At the r2SCAN+rVV10 level, the band of the N-H stretch of hydrogen-bonded NH2 bonded to Hf and Si (one mode per cell) at the reacting site after the step N-HfCl2(NH2)* + NH3 → N-HfCl(NH2)2* + HCl (earlier: HfCl4 binds at N-H and loses Cl as HCl, then NH3 replaces the grafted group's Cl with NH2, releasing HCl) on β-Si3N4(0001) surface terminated with 6.0 NH2 and 6.0 NH per nm² (A_cell = 1.5 nm²) (remark: not checked against measurements; the product may have lower forms) shows an IR band intensity per simulation cell (electric field along the surface normal) of 13 km/mol.
At the rev-vdW-DF2 level, the band of the torsion of OH bonded to Si (one mode per cell) at the reacting site before the step Hf-O-H* + SiMe3(NMe2) → Hf-O-SiMe3* + HNMe2 (earlier: HfCl4 binds at O-H and loses Cl as HCl, then H2O replaces the grafted group's Cl with OH, releasing HCl (three times)) on OH-terminated α-cristobalite SiO2(101) with 4.9 single Si-OH groups per nm² (A_cell = 1.6 nm²) (remark: not checked against measurements) shows an IR band intensity per simulation cell (electric field along the surface normal) of 22 km/mol.
At the r2SCAN+rVV10 level, the band of the antisymmetric deformation of GeH3 bonded to Ge (2 modes per cell) at the reacting site after the step GeH4(g) → GeH3* + H* (at neighbouring atoms of two dimers in one row (bare Ge and bare Ge)) on bare Si(001) slab with the (2×1) reconstruction (A_cell = 2.4 nm²) (remark: not checked against measurements; the product may have lower forms) shows an IR band intensity per simulation cell (electric field along the surface normal) of 0.7 km/mol.
According to DFT (PBEsol), the band of the antisymmetric Hf-O stretch of OH bonded to two Hf (the lower in wavenumber of 2 such; one mode per cell) at the reacting site before the step O-HfCl3* + H2O → O-HfCl2(OH)* + HCl (earlier: HfCl4 binds at O-H and loses Cl as HCl) on OH-terminated amorphous HfO2 (6.7 OH nm⁻²) (A_cell = 1.2 nm²) (remark: not checked against measurements; one small patch, and a learned potential made the glass; rough, from few k-points) has a sum of the two in-plane components of the infrared intensity per cell of 50 km/mol.
At the DFT (PBEsol) level, the band of the antisymmetric Si-H stretch of SiH2 bonded to two O (one mode per cell) at the reacting site after the step O-SiH2(NEt2)* + H2O → O-SiH2(OH)* + HNEt2 (earlier: SiH2(NEt2)2 binds at O-H and loses NEt2 as HNEt2) on amorphous InGaZnO4 with 6.9 OH per nm² (1.2 nm² cell) (remark: not checked against measurements; one small patch, and a learned potential made the glass; the product may have lower forms; rough, from few k-points) shows a sum of the two in-plane components of the infrared intensity per cell of 46 km/mol.
According to r2SCAN+rVV10, the band of the C-C stretch of CH3 bonded to C (the lower in wavenumber of 2 such; one mode per cell) at the reacting site after the step AlMe2(OiPr) → AlMe(OiPr)* + Me* on pristine Ru(0001) (A_cell = 1.0 nm²) (remark: not checked against measurements; the product may have lower forms) has an IR band intensity per simulation cell (electric field along the surface normal) of 4.4 km/mol.
According to DFT (PBEsol), the band of the rock of CH3 bonded to N (the 2nd highest in wavenumber of 3 such; 3 modes per cell) at the reacting site after the step Si-H* + Hf(NMe2)4 → Si-Hf(NMe2)3* + HNMe2 on dimerized 2×1 (100) surface of Si0.5Ge0.5 with one hydrogen atom chemisorbed on each dimer atom (A_cell = 1.2 nm²) (remark: not checked against measurements; one random arrangement of the alloy; the product may have lower forms) has an IR band intensity per simulation cell (electric field along the surface normal) of 4.8 km/mol.
According to DFT (PBEsol), the band of the O-H stretch of hydrogen-bonded OH bonded to two Al (mixed with the O-H stretch of weakly hydrogen-bonded OH bonded to two Al; one mode per cell) at the reacting site after the step O-H* + SiH2Cl2 → O-SiH2Cl* + HCl on OH-terminated α-Al2O3(0001) with 15.3 bridging OH nm⁻² (A_cell = 1.4 nm²) (remark: not checked against measurements; the product may have lower forms) has an IR band intensity per simulation cell (electric field along the surface normal) of 45 km/mol.
According to DFT (PBEsol), the band of the symmetric W-C stretch of C bonded to O and three W (mixed with the skeletal bend at C bonded to O and three W; one mode per cell) at the reacting site after the step Ru(dmbd)(CO)3 → Ru(dmbd)(CO)2* + CO* (dmbd = 2,3-dimethylbutadiene) on pristine W(110) (A_cell = 1.1 nm²) (remark: not checked against measurements; the product may have lower forms) has an IR band intensity per simulation cell (electric field along the surface normal) of 0.2 km/mol.
According to DFT (PBEsol), the band of the rock of CH3 bonded to C (mixed with the C-C stretch of CH3 bonded to C; the 3rd highest in wavenumber of 3 such; 2 modes per cell) at the reacting site after the step AlMe2(OiPr) → AlMe(OiPr)* + Me* on pristine Mo(110) (A_cell = 1.1 nm²) (remark: not checked against measurements; the product may have lower forms) has an IR band intensity per simulation cell (electric field along the surface normal) of 1.1 km/mol.